First-principles data

Crystal  Space group  Theory  Result
orthorhombic YAuGa  Pnma  DFT (r2SCAN)  cell volume per atom 20.6 Å^3/atom
trigonal TbAl$_{2}$Si$_{2}$  P$\bar{3}$m1  DFT (r2SCAN)  ρ(300 K) for 8 nm × 8 nm wire (r2SCAN, SOC-corrected where applicable) 20.8 μΩ cm; Drude relaxation time at 300 K 14.1 fs; electrical resistivity due to phonon scattering at 77 K in the Ziman approximation, using r2SCAN with any correction for spin-orbit interaction 2.13 μΩ cm; ħω_p (r²SCAN) 4.73 eV; temperature coefficient of the phonon-limited resistivity at 300 K (r2SCAN, with any spin-orbit correction) 0.386 % per K; maximum-to-minimum directional resistivity ratio from r2SCAN with any spin-orbit coupling correction 10.03